When the SnS-type SnSe monolayer (biaxial strain: -2%, starting geometry for relaxation: polar) is calculated with r2SCAN+rVV10 (remark: not checked against measurements), the shortest Sn-Se distance (Sn with 5 neighbors) is 2.70 Å and the longest Sn-Se distance (Sn with 5 neighbors) is 3.25 Å.